Computed values

Calculations on the (010) surface of Ga4NP2As (Cm) (9.3 Å film) with HSE12 yield a calculated lowest direct band-gap energy E_dir of 2.187 eV. With r2SCAN meta-GGA, we obtain for neutral C_{i} in Mg3Y3CuZnGa (P3) (27-atom cell) a maximum host-atom displacement of 0.187 angstrom. With HISS, we obtain for neutral V_{P} in a sheet of CaPS3 (40-atom cell) a calculated E_gap (HOMO-LUMO) of 1.730 eV, a net spin magnetisation per cell of 1 Bohr magnetons and a highest spin moment of any atom of 0.200 Bohr magnetons. With HSE06@PBE, we obtain for a (100)-oriented surface of ordered CdSe0.5Te0.5 (Pmn21) (8.9 Å film) a calculated energy gap of 2.07 eV. With r2SCAN+rVV10, we obtain for a (11-20)-oriented surface of Ni2AuInSb (P3m1) (6.3 Å film) an electron work function of 4.66 eV. Calculations on a (11-20)-oriented surface of BaSrMgPd (R3m) (11.4 Å film) with TASK yield an electron work function of 2.31 eV. Calculations on neutral In_{Ga} (site 1 of 3) in InGa3Al2As6 (Pm) (48-atom cell) with HSE06 hybrid DFT yield an average nearest-neighbor outward relaxation at the defect site of 0.132 angstrom and a maximum host-atom displacement of 0.136 angstrom. Calculations on a (10-10)-oriented surface of FeNi2 (P-62m) (17.6 Å film) with HSE12 (remark: doubtful: the cells may be in different spin or electronic states, so their differences needn't come from the stated change) yield a net magnetization of 1.62 μB/atom. With r2SCAN meta-GGA, we obtain for Fe2GeO5 (Cmcm) a highest spin moment of any atom of 3.998 Bohr magnetons. Calculations on a neutral Ga-on-Eu antisite in EuGa4 (I4/mmm) (25-atom cell, Ga-rich) with r2SCAN meta-GGA yield an energy of formation of 0.72 eV. Calculations on neutral H_{i} in CsB3H8 (Cmcm) (72-atom cell, from the pure elements) with MS0 (remark: doubtful: it includes the strain energy of another functional's geometry) yield an energy of formation of 2.46 eV. Calculations on Na_{Ti} (7-fold site) in Ti5Se4 (I4/m) (6.67% Na) with r2SCAN meta-GGA yield a unit cell dimension c of 3.553 angstrom, an average of the 7 shortest interatomic distances from the doping site of 2.788 angstrom and a change in average atomic volume of 3.446 %. Calculations on Pb_{Al} (site 2 of 3) in Al3B2P5 (R3m) (1 in 9) with DFT-LDA (remark: doubtful: it includes the strain energy of another functional's geometry) yield a ΔE_sub of 2.99 eV. With revTPSS, we obtain for Bi2S2Se (Immm) (remark: doubtful: it includes the strain energy of another functional's geometry) an E_f of -0.36 eV atom⁻¹. Calculations on Hf_{Cu} in wurtz-stannite MgCu2SiS4 (1 in 8) with DFT-LDA (remark: doubtful) yield a calculated largest gap near E_F of 0.882 eV. In the lab, undoped MgCu2SiS4 (orthorhombic, Pmn21) shows a band gap of 3.2 eV. With DFT (PBEsol), we obtain for a (110)-oriented surface of ScNi2Al (Fm-3m) (6.3 Å film) an electron work function of 4.08 eV. Calculations on Y substituting for Zr (next to 4 Al, 4 Pd and 4 Zr) in Zr3Pd2Al (P4/mmm) (1 in 12) with HSE06 hybrid DFT (remark: doubtful: it relaxed to a cell whose proportions differ from the given one's by over 8%) yield a density of states within about 0.4 eV of the Fermi energy of 0.675 states/eV per atom. With r2SCAN meta-GGA, we obtain for Nb2Pd4TlGa (Pmmm) a density of states within about 0.4 eV of the Fermi energy of 0.644 states/eV per atom. Calculations on neutral Zn_{Sc} in MgScCuZn (F-43m) (32-atom cell, from the pure elements) with DFT (PBEsol) yield an energy of formation of 1.60 eV. Calculations on Au_{Rh} (site 2 of 2) in VRh6Al (P4/mmm) (1 in 24) with PET-OMat-S (machine-learned potential) yield a ΔE_sub of 0.46 eV. With r2SCAN meta-GGA, we obtain for a (110)-oriented surface of CdS (P42/mnm) (17.5 Å film) a γ_surf of 1.17 J/m^2. Calculations on ordered HgSe0.375S0.125Te0.5 (C2) with optPBE-vdW yield a volume of 33.7 Å^3/atom. With r2SCAN+SOC, we obtain for a (101)-oriented surface of Mg5Zr4 (I4/mmm) (7.6 Å film) (remark: doubtful: it includes the strain energy of another functional's geometry) a γ_surf of 1.44 J/m^2. Calculations on neutral V_{O} (site 2 of 3) in Lu2TiO5 (C2/c) (32-atom cell, from the pure elements) with MACE-MPA-0 (machine-learned potential) yield an energy of formation of 6.20 eV.